Simulation summary

Crystal, Symmetry, System, Method, Computed band gap [eV], observed
B1 Rh6 Sc2, "Fm-3m, No. 225", "(111) surface, film 9.1 angstroms in thickness", HSEsol, 0.0, -
uranium diarsenide, "Pnma, No. 62", "(010) surface, film 7.6 angstroms in thickness", PBEsol, 0.0, "bulk UAs2 (P4/nmm): band gap = 0 eV (a metal, no gap)"
Bi1 In2 O2, "Fmmm, No. 69", -, HSE06, 0.0, -
La1 Ni2 P1 Sn1, "P4/nmm, No. 129", -, r2SCAN, 0.0, -
Nb1 Pd3 Zr4, "P4/mmm, No. 123", "(110) surface, film 4.8 angstroms in thickness", HSE06, 0.0, -
S4 Sn1 Zr1, "C2/c, No. 15", -, TM, 0.9, -
As6 Cs1 Na15 Rb2, "P31m, No. 157", -, HSE06, 0.4, -
Mg3CdZn2Te6, Cm, -, HSE06, 2.0, -
CrIr2, Cmcm, "(001) surface, 4.2 Å film", PBEsol+DMFT, 0.0, -
O6 Pd2 Se1 Te1, "Cm, No. 8", -, DD-RSH-CAM, 3.7, -
Ag1 Ba1 Cu1 Sb2, "P4/nmm, No. 129", "(100) surface, film 4.7 angstroms in thickness", HISS, 0.0, -
L12 TaIr3, "Pm-3m, No. 221", -, sX-LDA, 0.0, -